[DFT-r2SCAN] TlCrS2(11-20) surface [#160]: surface formation energy = 0.64 J/m²
[r2SCAN+rVV10] Cs2RbYBr6(100) surface [#225] (remark: perhaps lowered by a distortion): surface formation energy = 0.20 J/m²